Simulation summary

HSE06 predicts that Sc3FeRh2 in P4/mmm (remark: doubtful; without LO-TO splitting) has a highest Γ-point phonon frequency of 313 cm⁻¹.

HSE06 gives SiGeN$_2$O in P1, triclinic (under biaxial strain of -0.75% in the (001) plane) (remark: without LO-TO splitting) a highest Γ-point phonon frequency of 980 cm⁻¹.

PET-OMat-S (machine-learned potential) predicts that La2AlCd in P4/mmm (remark: without LO-TO splitting) has a highest Γ-point phonon frequency of 197 cm⁻¹.

HSE06 gives CsRb$_2$Ir$_3$S$_6$ in Cm, monoclinic (under biaxial strain of -2% in the (001) plane) (remark: without LO-TO splitting) a highest Γ-point phonon frequency of 384 cm⁻¹.